{"compound": "cubic Cd₃ZnS₄", "space_group": "P-43m", "method": "TPSS", "V/N [A^3/atom]": 24.5}
{"compound": "hexagonal Xe", "space_group": "P6₃/mmc", "system": "at 3 GPa", "method": "HSE06+D3", "calculated band gap [eV]": 7.61, "measured": "Xe (solid): band gap 9.3 eV (solid, at zero pressure)"}
{"compound": "orthorhombic In₂K", "space_group": "Imma", "method": "HSE06 hybrid DFT", "V/N [A^3/atom]": 32.4}
{"compound": "Nb2MoIr", "space_group": "Fm-3m", "method": "r2SCAN meta-GGA", "E_f [eV atom⁻¹]": -0.34}
{"compound": "tetragonal TaLiNa₂S₄", "space_group": "P-42m", "method": "TM", "V/N [A^3/atom]": 34.5}
{"compound": "monoclinic ZnPb₃SeTe₃", "space_group": "Pm", "method": "r2SCAN+SOC", "V/N [A^3/atom]": 35.5}
{"compound": "orthorhombic SnPd₂Ca₂", "space_group": "Immm", "method": "GGA-PBEsol", "electronic density of states near the Fermi level (within about 0.2 eV) [states/eV per atom]": 0.507, "Hill shear modulus [GPa]": 29.99, "Hill-averaged Young's modulus [GPa]": 78.94, "ħω_p (directional average) [eV]": 4.593, "orientation-averaged ρλ product [10⁻¹⁶ Ω m²]": 15.86, "Voigt-Reuss-Hill Poisson ratio ν_VRH": 0.316}
{"compound": "cubic AlIrFeHf", "space_group": "F-43m", "method": "PBEsol+DMFT", "maximum long-time d-shell magnetic moment in the paramagnetic phase [μ_B]": 0.106, "largest instantaneous d-shell magnetic moment [μ_B]": 1.620}
{"compound": "rhombohedral Sn₃Si₂", "space_group": "R3m", "method": "GGA-PBEsol", "E_f [eV atom⁻¹]": 0.13}
{"compound": "monoclinic V₂CaO₆", "space_group": "C2/m", "method": "GAM", "V/N [A^3/atom]": 15.3}
{"compound": "tetragonal RuPdSrGe₂", "space_group": "I-4m2", "method": "r2SCAN+rVV10", "electronic density of states near the Fermi level (within about 0.2 eV) [states/eV per atom]": 0.312}
{"compound": "Hf2Te2SeS7", "space_group": "P1", "method": "rVV10", "E_f [eV atom⁻¹]": -0.83}